First-principles data

Compound  Symmetry  Method  Remark  Bulk modulus [GPa]  expt.
monoclinic WMo2S5Te  Cm  rVV10  -  52  -
tetragonal In4B4P2SbAs5  I-42m  PET-OMAD-S (machine-learned potential)  -  81  -
rhombohedral BaAuO2  R-3m  SevenNet-0 (machine-learned potential)  doubtful: it relaxed to a cell whose proportions differ from the given one's by over 8%  38  -
Sc3ZnS  Cmcm  r2SCAN  -  82  -
Cu3Al  Immm  PBEsol  -  152  -
tetragonal MoWCoNi4Cu  I4mm  PET-OMat-S (machine-learned potential)  -  220  -
LiAg5I6  P31m  PBEsol  -  28  -
orthorhombic RhPd3Au5  Imm2  MACE-MPA-0 (machine-learned potential)  -  146  -
tetragonal SrCaB4C4  I422  PBEsol  -  138  -
orthorhombic HfPtPd2  Cmcm  PBEsol  -  220  -
tetragonal CoNi4Cu  P4/mmm  EAM (force field)  -  169  -
Al4AsSb3  I-42m  MACE-MPA-0 (machine-learned potential)  -  56  -
rhombohedral Fe2Sb3  R-3c  PBEsol  -  118  -
monoclinic Ba2Bi2S5  C2/m  MACE-MPA-0 (machine-learned potential)  -  47  -
Ca3Hf2TiIr3Ga3  Imm2  PBEsol  -  133  -
orthorhombic CoGa2  Cmcm  PBEsol  -  146  -
Au5Ag4In2  Pbam  SevenNet-l3i5 (machine-learned potential)  -  94  -
orthorhombic Y3Zn  Cmmm  PET-MAD-S 1.6 (machine-learned potential)  -  46  -
tetragonal Sr2Cu  I4/mcm  PET-OMat-S (machine-learned potential)  -  20  -
monoclinic Pt12SiGe3  Cm  PET-OMat-S (machine-learned potential)  -  190  -
ScNiPt3Au  R3m  PBEsol  -  207  -
tetragonal ZnGa2Se2S2  P-42m  SevenNet-l3i5 (machine-learned potential)  -  45  -
orthorhombic scandium(III) phosphate (ScPO4)  Cmcm  PBEsol  -  97  -
CrMoRu6  P-6m2  r2SCAN  -  318  -
cubic BaRa3F8  Pm-3m  r2SCAN  -  57  -
Ca3MgTi4O12  Pm  rigid-ion Morse (force field)  -  182  -
Bi4Te4SeS  P2/m  GFN1-xTB (tight binding)  doubtful: it relaxed to a cell whose proportions differ from the given one's by over 8%  59  -
UN  Fm-3m  LDA  -  255  bulk modulus 200 GPa
orthorhombic PdAu4SnAs2  Immm  PET-MAD-S 1.6 (machine-learned potential)  -  107  -
tetragonal Ti2IrSi2  P4/mbm  PBEsol  -  195  -
rhombohedral K3Au3As2  R-3m  PET-OMat-S (machine-learned potential)  -  19  -
cubic BaTaO3  Pm-3m  LDA  -  210  -